DFT results

r²SCAN+rVV10 gives tetragonal In2 S2 Te1 (space group #109) (remark: without LO-TO splitting) a highest-frequency Γ mode without LO–TO splitting of 349 1/cm.

r2SCAN meta-GGA predicts that orthorhombic Ru1 Zn5 (space group #71) has a V/N of 14 A^3/atom.